First-principles data

Formula; Theory; Remark; Em of the Fe–vacancy complex on Al sites, ∥ [-111] [eV]; Em of the Fe–vacancy complex on Al sites, ∥ [1-45] [eV]
diffusion of Fe along the boundary of a Σ7 (321)[-111] symmetric tilt bicrystal of fcc Al; RPBE; "the same calculation in r2SCAN missed its lab check; metastable, as the host can rebuild around the defect"; 1.17; 1.17